DFT results

AlN(0001), with three F for every four top Al atoms, surface Al atom (bonded to F and 3 N; 1.8 Å below the adsorbate-free surface's top heavy atom; Al-F 1.66 Å, Al-N 1.88 to 1.91 Å) beside intact adsorbed Hf(NMe2)4, coverage 1.00 per nm² by r2SCAN ΔSCF on r2SCAN+rVV10 geometries (remark: its lab check passed, but had no case like this; the slab has an unscreened polarization field; partly dissociated, with a bond stretched by over 18%; the slab's own field lowers the top's lines by roughly 0.55 eV against the substrate's; its calibration, in a metal, may not carry over; a bond of the surface opens) → BE(Al 2p3/2) relative to E_vac of the surface prior to adsorption (single-line experimental calibration) 79.65 eV
pristine surface of amorphous Al₂O₃, surface Al atom (bonded to 5 O; 2.4 Å below the adsorbate-free surface's top heavy atom) beside intact adsorbed AlCl3, at a coverage of 0.90/nm² by PBEsol ΔSCF on r2SCAN+rVV10 geometries (remark: its lab check passed, but had no case like this; one small patch, and a learned potential made the glass; partly dissociated, with a bond stretched by over 18%; its calibration, in a metal, may not carry over; a bond of the surface opens) → BE(Al 2p3/2) relative to E_vac of the surface prior to adsorption (single-line experimental calibration) 80.21 eV
clean Al(111), surface Al atom (bonded to 6 Al, and to 2 O of the adsorbate; 0.2 Å above the adsorbate-free surface's top heavy atom) beside reacted RuO4 (split into O3Ru (on Al) and O (on Al)), at a coverage of 0.91/nm² by PBEsol ΔSCF on r2SCAN+rVV10 geometries (remark: its lab check passed, but had no case like this; other products may be lower) → Al 2p3/2 binding energy (referenced to the Fermi level, calibrated to one measured line) 73.45 eV, EB(Al 2p3/2) − EB(substrate Al 2p3/2) 0.81 eV